DFT results

Calculations on the etch step *OH + *OH → *O + H2O(g) (H2O forming from OH and a neighbouring OH; once the site has reacted with 2 HF) on adsorbate-free rutile-type TiO2(110) (A = 1.15 nm² per surface cell) with ωB97M-V//r²SCAN+rVV10 (remark: not checked against measurements; a better way to the gas may need less; sensitive to the slab's thickness; the initial surface may have a lower form) yield an overall barrier height with desorption, max(Ej − Ei) for state j after state i of 2.27 eV. Calculations on fragmentation of a free AgI molecule into the Ag⁻ anion and atomic iodine upon electron capture with PBE0-D3(BJ)//ωB97X-D3(BJ) (remark: not checked against measurements; includes a large, rough spin-orbit shift) yield a thermodynamic threshold energy at 0 K of 1.27 eV. Calculations on Ge-O bond cleavage in GeH3-OH by H3PO4 in aqueous solution (associative attack at 1 molar etchant, with 3 more water molecules included explicitly) with ωB97M-V/SMD//B3LYP-D4 (remark: this method missed its lab check; the change with temperature is unreliable) yield a Gibbs free energy of activation ΔG‡ at 80 °C for the greatest climb from the reactants or any previously reached minimum of 64.0 kJ/mol, a log10 of the per-bond transition state theory rate in s⁻¹ at 80 °C in 1 M etchant of 3.4, a Gibbs free energy of activation ΔG‡ at 160 °C for the greatest climb from the reactants or any previously reached minimum of 78.4 kJ/mol and a log10 of the per-bond transition state theory rate in s⁻¹ at 160 °C in 1 M etchant of 3.5. With RPBE-D3//r²SCAN+rVV10, we obtain for O3 adsorbed on bare β-Si3N4(0001) (coverage 0.67 per nm², intact) (remark: not checked against measurements; the surface is metastable, as it has a lower form; at best metastable, as a reacted form is lower in r2SCAN+rVV10) an adsorption energy, negative when adsorption is favourable of -2.67 eV. With r²SCAN-D4//PBE0-D3(BJ), we obtain for the gas-phase reaction Ru(dmp)3 → Ru(dmp)2 + dmp (dmp: 3-dimethylaminopropyl) (remark: not checked against measurements) a ΔH_diss(298 K) of the bond of 180.8 kJ/mol. With transition-state theory on RPBE//r²SCAN+rVV10, we obtain for the etch step (*Si)2(*SiF)Si• + SF6(g) → (*Si)2(*SiF)SiF + SF5(g) (the dangling bond taking F from SF6) on Si(100)-(2×1) surface with every surface dimer terminated by one F per atom (A = 1.18 nm² per surface cell) (remark: r2SCAN+rVV10 missed its lab check on barriers; semilocal DFT tends to lower or remove radicals' barriers) a lg(r/s⁻¹) per free surface site at 25 °C, starting from the gas at a pressure of 1 Torr of -2.9, a lg(r/s⁻¹) per free surface site at 250 °C, starting from the gas at a pressure of 1 Torr of -0.1 and a lg(r/s⁻¹) per free surface site at 600 °C, starting from the gas at a pressure of 1 Torr of 1.6. With harmonic transition-state theory on rev-vdW-DF2, we obtain for SiHOH* → OH* + SiH* on Ru(10-11) (remark: this method missed its lab check on barriers) a log₁₀ of the forward rate constant kf (s⁻¹) at 200 °C of 4.5, a log₁₀ of the forward rate constant kf (s⁻¹) at 300 °C of 5.8, a log₁₀ of the forward rate constant kf (s⁻¹) at 400 °C of 6.8 and a lg(k_rev/s⁻¹) at 300 °C, site-normalised, unit coverages of 5.6. With PBE0-D3(BJ)//ωB97X-D3(BJ), we obtain for the gas-phase dissociation GaMe2(NH2) → GaMe2 + NH2 (remark: not checked against measurements) a bond dissociation energy (BDE) at 0 K of 3.85 eV. With r2SCAN, we obtain for an O vacancy close to the interface of a HfO2/SiO2 gate stack on Si0.75Ge0.25(001) biaxially strained to match Si (2.6 Å into the amorphous SiO2 from interface 1, the upper (001) face of Si0.75Ge0.25 against SiO2, total charge 0, reaction: among the atoms of Si-Si + H2, a step that breaks H-H and forms Hf-O, Si-H and Si-H) (remark: one path at one site in one model; a more direct path may be much lower; not checked against measurements) an apparent activation energy relative to the separated neutral site and gas-phase H2 of 1.72 eV. With r²SCAN on HSE06 geometries, we obtain for the vacancy-H pair (V_N–H_i) in hexagonal boron nitride (at the measured lattice, charge +1, spin 1/2, about Cs symmetry, nucleus: B with 3 N at 1.42 to 1.45 Å, 2.5 Å from the atom with the most spin) (remark: this charge is never the stable one; in a test radical the isotropic part was over 25% off the all-electron value) an isotropic ¹¹B hyperfine coupling constant of 23.8 MHz and a dipolar hyperfine coupling T of ¹¹B (A∥ = a_iso + 2T) of 1.65 MHz. Calculations on an O atom (bonded to 1 Sn at 2.06 Å, 1 Zn at 2.22 Å and 2 In at 2.25 to 2.40 Å; bonded to the added Sn; 4.5 Å into the amorphous In3GaZn2O8 from the interface) at Sn on In's site with added H (charge +2; 4.4 Å into the amorphous In3GaZn2O8 from the interface) in a stack of a-HfO2 on a-In3GaZn2O8 with r²SCAN ΔSCF on HSE06 geometries (remark: atoms' shifts narrowly missed their lab check; one small model of the interface) yield a ΔEB(O 1s) referenced to the average line position inside the a-In3GaZn2O8 layer without the defect of 0.57 eV. With r²SCAN + Boltzmann transport with a constant relaxation time, we obtain for shandite-type Pd3S2Tl2 (r²SCAN geometry) (remark: this method missed its lab check on Hall coefficients for a constant mean free path; a component's sign depends on the scattering that is assumed) a weak-field ordinary Hall coefficient at 295 K with the magnetic field along the a axis of -2.91 ×10⁻¹⁰ m³/C, an ordinary Hall coefficient R0 in the low-field limit (T = 295 K, H ∥ c, negative for electrons) of 3.05 ×10⁻¹⁰ m³/C and an ordinary Hall effect (OHE) coefficient averaged over orientations at 295 K (weak field, negative for electrons) of -0.922 ×10⁻¹⁰ m³/C. With DD-RSH-CAM, we obtain for a Ni-on-Ga substitution (NiGa) in β-gallium sesquioxide (4i Wyckoff site, 6 O neighbours, mean distance 2.00 Å) (remark: this method missed its lab check on levels) a photoluminescence linewidth at room temperature for recombination of a conduction-band electron with the defect in charge state 0 of 0.68 eV. With HSE06+D3(BJ)//r²SCAN+rVV10, we obtain for a single Ir adatom on monolayer MoSe2 (no reaction with the surface) (remark: the same calculation in r2SCAN+rVV10 missed its lab check; rests on an intact structure that is metastable against reacting with the surface) a single-atom adsorption strength relative to the gas-phase atom (higher = more strongly bound) of 2.85 eV. With a collision-limit estimate on CCSD(T)//PBE0-D3(BJ), we obtain for the gas-phase reaction MoCpH(CO)3 → MoCpH(CO)2 + CO (remark: not checked against measurements; a ground state's spin is unsure) a log10 of an upper bound on the high-pressure rate constant in s⁻¹ at 200 °C of -5.3, a log10 of an upper bound on the high-pressure rate constant in s⁻¹ at 300 °C of -1.3 and a log10 of an upper bound on the high-pressure rate constant in s⁻¹ at 400 °C of 1.5. With DD-PBE0 on HSE06 geometries, we obtain for a vacancy of Zr in ZrSiO4 (I41/amd) (charge +1, spin 1/2, about C1 symmetry, nucleus: Zr with 8 O at 2.09 to 2.30 Å, 4.21 Å from the atom with the most spin) (remark: the state is in doubt; the isotropic part is numerically unsure by about 3 MHz; the isotropic part lacks core polarization) an a_iso(⁹¹Zr) of 0.83 MHz. Calculations on the reaction O-H* + MoOF4 → O-MoOF3* + HF at a full inhibitor layer of aniline (bound by aniline + OH* → C6H6N* + H2O; 4.5 per nm²), less one molecule per cell, on amorphous Al2O3 surface with an OH density of 7.2 nm⁻² (A = 1.11 nm², P = 10 Pa) with transition-state theory on HSE06-D3(BJ)//r²SCAN+rVV10 (remark: not checked against measurements; a higher saddle may lie on the way; its electronic state is in doubt; one patch of a glass that a learned potential made; the slab has a lower form; with estimated vibrations) yield a log k (base 10, k in s⁻¹) for the surface reaction from the adsorbed state at 400 °C of 1.0. Calculations on a single Cl-for-Al substitution in the surface plane of CoAl(110) with mixed Al/Co termination (off-site relaxation of Cl) with r²SCAN+rVV10 on rescaled rev-vdW-DF2 geometries (remark: the same calculation in rev-vdW-DF2 missed its lab check on pure metals; the slab may have a lower magnetic state) yield a ΔE for host + HCl(g) → host with Cl replacing one Al + ½ H2(g) + Al(s) of 1.44 eV and a segregation energy ΔE_seg referenced to a like site 4.1 Å beneath the surface (negative values favour this site) of -4.71 eV. Calculations on the splitting of the silicon–chlorine bond of Si(SiH3)3–Cl (a cluster mimicking silicon etched with a halogen) by solvent water with assistance from H3PO4 (associative attack at 1 molar etchant, with 3 more water molecules included explicitly) with ωB97M-V/SMD//B3LYP-D4 (remark: this method missed its lab check) yield a gas-phase ΔEel part of the activation Gibbs energy at 25 °C of -3.3 kJ/mol, a solvation contribution to the Gibbs free energy of activation (implicit solvent, 25 °C) of -25.7 kJ/mol, a ΔZPE term of the free-energy barrier ΔG‡ at 25 °C of 8.7 kJ/mol, a thermal enthalpy term in the activation free energy at 25 °C of 0.7 kJ/mol and a −TΔ‡S (25 °C) of 55.4 kJ/mol. With PBEsol on HSE06 geometries, we obtain for a Si dangling bond (backed by three O) (charge 0; spin moment 1 μB; 5.9 Å into the amorphous SiO2 from the interface; nearest its centre are Si at 0.0 Å, O at 1.6 Å and O at 1.6 Å) in a stack of nitrided SiO2 on Si(001) (remark: atoms' shifts narrowly missed their lab check; one small model of the interface) a mean initial-state O 1s core-level shift (CLS) in binding energy due to the defect for 2 atoms at 3.5 Å from its centre of -0.01 eV, a mean initial-state O 1s core-level shift (CLS) in binding energy due to the defect for 3 atoms at 3.6 Å from its centre of -0.01 eV, a defect-induced initial-state ΔEB(O 1s) for one atom at a distance of 3.7 Å from the defect center of 0.00 eV, a defect-induced initial-state ΔEB(O 1s) for one atom at a distance of 3.8 Å from the defect center of -0.02 eV and a mean initial-state O 1s core-level shift (CLS) in binding energy due to the defect for 2 atoms at 3.9 Å from its centre of 0.01 eV. With r²SCAN+rVV10, we obtain for the reaction Hf(NMe2)4 → C8H23HfN4* + H* (by C-H scission; Hf(NMe2)4 = tetrakis(dimethylamido)hafnium) at a full inhibitor layer of ethanol (bound by EtOH → C2H5O* + ½ H2; 4.2 per nm²), less one molecule per cell, on bare Pt(111) surface (slab cell with a surface area of 1.67 nm²) (remark: not checked against measurements; from a constrained structure, not a true saddle) a transition-state energy referenced to the reactants at infinite separation of -1.82 eV and an ETS(inhibited) − ETS(uninhibited), each at its best site of 1.70 eV. Calculations on one Li atom on a free-standing 1H-WS2 monolayer with an S tetravacancy, two adjacent sites vacant in both the top and bottom faces (at its adsorption site) with r²SCAN+rVV10 yield a Bader charge of Li of 0.91 e, a Hirshfeld-partitioned spin magnetization on Li of 0.01 μ_B, a spin moment of the whole cell (N↑ − N↓) of 1 μ_B, a d_min(Li–S) of 2.45 Å and a d_min(Li–W) of 2.76 Å. Calculations on the gas-phase reaction HfF4(NMe3) → HfF4 + NMe3 with PBE0-D3(BJ) yield an initial-state Hf-N bond length for the ligand that is lost of 2.432 Å, a Σ(Wiberg-Mayer bond orders) to the leaving ligand of 0.28, a relaxed force constant of the dissociating bond of 87 N/m, a q_Bader(LG), reactant (LG = leaving group) of 0.10 e and an electronic dissociation energy with fragments kept at their geometries in the reactant of 148 kJ/mol. With HSE06 (relaxed in HSE06), we obtain for the O-site F dopant in amorphous InGaZnO (In/Ga/Zn = 1/3/6) (O site originally coordinated by two Ga at 1.82 and 1.90 Å and one Zn at 2.02 Å) (remark: a learned potential made the glass; not checked against measurements; one site in one model) a reaction energy ΔE for V_O (charge 0) + ½F2 → filled site (charge +1) with EF at the conduction band minimum (negative if favourable) of -4.10 eV and a reaction energy ΔE for V_O (charge +2) + ½F2 → filled site (charge +1) with EF at the conduction band minimum (negative if favourable) of -4.79 eV. Calculations on a pair of neutral Mg and Cr atoms in vacuum (state: lowest found, ratio: interaction energy / unscreened nuclear repulsion energy) with scalar-relativistic r²SCAN (remark: not checked against measurements) yield a V(r)/[Z₁Z₂e²/(4πε₀r)] at a separation of 0.15 Å of 0.362, a V(r)/[Z₁Z₂e²/(4πε₀r)] at a separation of 0.2 Å of 0.275, a V(r)/[Z₁Z₂e²/(4πε₀r)] at a separation of 0.25 Å of 0.216, a V(r)/[Z₁Z₂e²/(4πε₀r)] at a separation of 0.3 Å of 0.177, a V(r)/[Z₁Z₂e²/(4πε₀r)] at a separation of 0.35 Å of 0.142 and a V(r)/[Z₁Z₂e²/(4πε₀r)] at a separation of 0.4 Å of 0.113. Calculations on a single Ag adatom on a pseudomorphic monolayer Ag film on W(110) with r²SCAN+rVV10 (remark: the clean slab's structure differs between functionals; the added element's arrangement is assumed) yield a closest Ag separation at the energetically most favourable adsorption site of 2.68 Å, a Δz from the clean surface's topmost atom, at the most stable binding site of 2.03 Å, a Bader charge in the most favourable adsorption site of -0.01 e and an abs(ms) of the adatom from Hirshfeld partitioning, lowest-energy adsorption site of 0.00 μ_B. With r²SCAN ΔSCF on r²SCAN+rVV10 geometries, we obtain for a surface Rh atom (bonded to 9 Rh, and to C and Mg of the adsorbate; 0.2 Å above the adsorbate-free surface's top heavy atom) beside intact adsorbed MgCp2 on pristine Rh(111) (adsorbed at a surface density of 1.01 × 10¹⁴ per cm²) (remark: its lab check passed, but had no case like this; partly dissociated, with a bond stretched by over 18%; at best metastable, as a reacted form is lower) a Rh 3d5/2 core-level binding energy relative to EF (calibrated against one experimental peak) of 306.93 eV, a Rh 3d5/2 chemical shift referenced to the substrate's own Rh 3d5/2 line of -0.29 eV, a Rh 3d5/2 CLS in the initial-state approximation, relative to the substrate peak of -0.43 eV and a final-state (screening) contribution to the Rh 3d5/2 binding energy shift from the substrate line of 0.14 eV. Calculations on an O atom (bonded to 3 Ga at 1.83 to 1.95 Å) in Ga-Zn-O in the amorphous phase (Ga:Zn at. ratio 5:1) (quenched sample no. 2, free of defects) with r²SCAN with semicore states (remark: such values missed their lab check; a learned potential made the glass) yield a ¹⁷O quadrupolar coupling constant C_Q of 4.42 MHz. With r2SCAN, we obtain for B at an interstitial site (B_i) in 4H-carborundum (overall spin moment 0 μB when the defect charge is +3, 1 μB when it is +2, metastable arrangement when it is +3) (remark: such barriers missed their lab check, and real ones can be far lower) a ΔEb for e⁻ capture (Marcus), initial charge state +3 of 1.55 eV, a classical barrier to hole trapping by the defect in charge state +2, from configuration-coordinate curves of 0.01 eV and an activation barrier for capture of a hole at charge +2, Marcus model of 0.01 eV. Calculations on the gas-phase dissociation BCl(NMe3) → BCl + NMe3 with PBE0-D3(BJ)//ωB97X-D3(BJ) (remark: not checked against measurements) yield a bond dissociation energy (BDE) at 0 K of 0.62 eV. Calculations on out-diffusion of nitrogen at the (111) face of molybdenum (1.9 N atoms/nm², from the lowest-energy site at a depth of 2.15–4.3 Å to the lowest-energy site within 2.15 Å below the surface) with r²SCAN+rVV10 on rescaled rev-vdW-DF2 geometries yield an overall barrier height excluding zero-point energy of 1.27 eV. With r²SCAN + SOC + Boltzmann transport with a constant relaxation time, we obtain for Nb3Rh (Pm-3n) (r²SCAN geometry) (remark: the same calculation in r2SCAN missed its lab check on Hall coefficients for a constant mean free path) an ordinary Hall effect (OHE) coefficient at 295 K (weak field, negative for electrons) of -0.110 ×10⁻¹⁰ m³/C.